## interstitial C atom close to the interface between SiO2 and 4H-SiC(1-100), 1.1 Å into the amorphous SiO2 from interface 1, bonded to 1 C + 1 O at charge +2, bonded to 1 O + 2 Si at charge -2
HSE06 results
remark: one site in one model; one charge is only metastable; includes a wider rearrangement of the stack; the defect moves or rebonds away from this site; this method missed its lab check
transition level above valence band of 4H-SiC (-1/-2): 3.49 eV
transition level below conduction band of 4H-SiC (-1/-2): -0.36 eV
transition level above valence band of amorphous SiO2 (-1/-2): 5.67 eV
transition level below conduction band of amorphous SiO2 (-1/-2): 1.80 eV